Calculated properties

| compound | symmetry | theory | remark | arithmetic mean of the Voigt and Reuss shear moduli [GPa] | Hill Young's modulus EH [GPa] | single-crystal elastic constant C11 [GPa] | single-crystal elastic constant C12 [GPa] | single-crystal elastic constant C13 [GPa] | single-crystal elastic constant C33 [GPa] |
|---|---|---|---|---|---|---|---|---|---|
| K2GeI6 | No. 87 | SevenNet-l3i5 (machine-learned potential) | doubtful: the cell is unstable against strain in DFT | 2.37 | 6.49 | 10.95 | 5.42 | 7.46 | 15.37 |